Computed values

rev-vdW-DF2 run on low-cristobalite SiO2(101) (single-silanol coverage: 4.9 nm⁻²), band of the O-H stretch of hydrogen-bonded OH2 bonded to La (one mode per cell) at the reacting site after the step La-O-H* + Hf(NMe2)4 → La-O-Hf(NMe2)3* + HNMe2 (earlier: LaCp3 binds at O-H and loses Cp as CpH, then H2O replaces the grafted group's Cp with OH, releasing CpH (twice)), 1.6 nm² supercell (remark: other bonds also changed, which the equation doesn't show; the product may have lower forms) finished: mean bond length ⟨r⟩ of the stretching bonds = 1.007 Å